DFT results

formula & space group & case & theory & remark & ballistic conductance per unit width for a Fermi level shift of -0.2 eV [G₀/nm] & ballistic conductance per unit width for a Fermi level shift of -0.1 eV [G₀/nm] & ballistic conductance per unit width for a Fermi level shift of +0.1 eV [G₀/nm] & ballistic conductance per unit width for a Fermi level shift of +0.2 eV [G₀/nm] \\
\hline
niobium phosphide & I4$_{1}$md & isolated 1.09 nm thick (112) slab, asymmetric slab of 10 atomic layers, ordered Cl adlayer of 3.4 atoms/nm² on the Nb-terminated top surface, T = 300 K, transport along [11$\bar{1}$] & PBEsol + non-self-consistent spin-orbit coupling on rescaled r2SCAN geometries & not checked against measurements; functionals differ widely on its moments & 1.96 & 2.24 & 2.76 & 2.62 \\